Computed values

At the r2SCAN ΔSCF on r2SCAN+rVV10 geometries level, a Ru atom (bonded to 10 C) of intact adsorbed RuCp2 on Ru(0001)-(2×2) with 0.25 ML of O in hcp sites (coverage 0.99 per nm²) (remark: its lab check passed, but had no case like this; less sure for a transition metal in a compound) shows a binding energy of the Ru 3d5/2 photoemission line (zero at the Fermi level, calibrated using one measured line) of 280.23 eV, a Ru 3d5/2 binding energy shift relative to the substrate peak of 0.24 eV, a Ru 3d5/2 BE shift from the substrate line (initial-state part only) of -1.26 eV and a final-state (screening) contribution to the Ru 3d5/2 binding energy shift from the substrate line of 1.50 eV.
According to PBEsol ΔSCF on r2SCAN+rVV10 geometries, a surface Ru atom (bonded to H, 6 Al and 4 Ru, and to C of the adsorbate; 0.1 Å above the adsorbate-free surface's top heavy atom; one of 2 alike) beside intact adsorbed MgCp2 on bare RuAl(110) (coverage 1.00 per nm²) (remark: its lab check passed, but had no case like this; partly dissociated, with a bond stretched by over 18%; its calibration, in a metal, may not carry over; at best metastable, as a reacted form is lower) has a binding energy of the Ru 3d5/2 photoemission line (zero at the Fermi level, calibrated using one measured line) of 278.71 eV.